compound	system	functional	remark	free-surface minus interface segregation energy per solute atom (Rice-Wang, negative = embrittling), with the solute at its as-cleaved surface site [eV]
Mn at the Σ9 (114)[1-10] symmetric tilt grain boundary in bcc Mo	one solute atom per 0.84 nm²	DFT-PBEsol	only its sign in r2SCAN was checked against measurements	0.49